Simulation summary

We ran r2SCAN+rVV10 on the reaction O-Cr(C5H5)* + H2O → O-Cr(OH)* + CpH (co-reactant's ligand exchange; following O-H* + CrCp2 → O-Cr(C5H5)* + CpH; the grafted Cr is bonded to one O and one OH of the surface) on α-cristobalite SiO2(101) with 4.9 single silanols per nm² (1.63 nm² cell) (remark: this method missed its lab check on barriers; a lower path may exist) and found that its activation barrier (from the adsorbed state) is 0.98 eV, its transition-state energy (relative to the separated reactants) is 0.10 eV, its reverse barrier (from the adsorbed products) is 0.70 eV and its overall barrier (largest rise from any state to a later one, desorption included) is 1.61 eV.